Simulation summary

We ran PBEsol on a lone Rh ad-atom on W(211) and found that its nearest W neighbor distance in the transition-state geometry of the most favorable hop is 2.52 Å, its height above the topmost atom of the clean surface at the saddle point of the lowest-barrier hop is 1.27 Å, its q_Bader at the saddle point of the easiest hop is -0.58 e and its magnitude of the Hirshfeld atomic spin population N↑ − N↓ of the adatom at the easiest hop's saddle point is 0.00 μB. We ran rev-vdW-DF2 on one Ta adatom on a bare (001)-oriented surface of the tetragonal W2N polymorph with the β-Mo2N crystal structure (remark: the adatom is metastable, as it's lower once it enters or rearranges the surface; the surface is metastable, as it has a lower form) and found that its shortest distance to an W atom at the most stable adsorption site is 2.62 Å, its adsorption height at the most stable site, measured from the clean surface's topmost atom is 1.38 Å, its q_Bader at the most stable adsorption site is 0.32 e and its abs(m_s) of the adatom from Hirshfeld partitioning, lowest-energy adsorption site is 0.00 μB.